DFT results

compound; space group; method; remark; formation energy from the elements [eV per atom]
SrCaCd2; Amm2; DFT (LDA); doubtful: it relaxed to a cell whose proportions differ from the given one's by over 8%; -0.32
Pd2CaP4; I4/mmm, #139; DFT-HSE06; -; -0.67
Bi2Al5AsSb2; R3m, #160; DFT-HSE06; -; -0.21
CaSiAs2; I-42d; DFT (LDA); -; -0.59
BiLa2Sb; P4/mmm, #123; TM; -; -1.19
B2NP; Pmn21; MS2; doubtful: it includes the strain energy of another functional's geometry; -0.39
W3Rh2Pt; P3m1; MS2; -; 0.01
Sr3CaRh4Sn4; I4mm; r2SCAN+D3(BJ)-ATM; -; -0.70